Simulation summary

At the RPBE//rev-vdW-DF2 level, the reaction RhCp(CO)2* → RhCp(CO)* + CO* on Rh(100) (remark: an adsorbate's ring lies on the surface, and has nearly left its metal) shows a forward barrier Ea,fwd, referenced to the adsorbed reactant of 0.15 eV.